InGaZnO₄ in a low-density amorphous state at 5.24 g/cm³, O atom (neighbours Ga at 1.83 Å (which has 3 O), Ga at 1.84 Å (4 O), Zn at 2.03 Å (4 O); 3.08 Å from the defect) at an O vacancy holding one H (charge 0; as H on metal; the missing O was bonded to 1 In, 1 Ga and 1 Zn; nearest metals In at 1.5 Å, Ga at 1.8 Å, Zn at 2.2 Å, Zn at 3.4 Å and Zn at 3.5 Å)
functional: LAK on r2SCAN geometries
remark: a learned potential made the glass; this form is never the stable one in HSE06
local s spin magnetization inside the PAW sphere: 0.009 electrons
on-site p spin magnetisation within the PAW radius: 0.057 electrons

non-crystalline Ga-Zn oxide of metal composition Ga:Zn = 5:1, Ga atom (neighbours O at 1.89, 1.91 and 1.91 Å; nearest metal Zn at 2.97 Å; 2.06 Å from the defect) with the most spin in its sphere at an O vacancy holding one H (charge 0; as H on metal; the missing O was bonded to 3 Ga; nearest metals Ga at 2.0 Å, Ga at 2.0 Å, Ga at 2.1 Å, Ga at 3.2 Å and Ga at 3.4 Å)
functional: HSE06 on r2SCAN geometries
remark: a learned potential made the glass; it may ionize in a larger cell; this form is never the stable one in HSE06
local s spin magnetization inside the PAW sphere: 0.221 electrons
on-site p spin magnetisation within the PAW radius: 0.103 electrons
d spin density integrated over the atom's PAW sphere: 0.005 electrons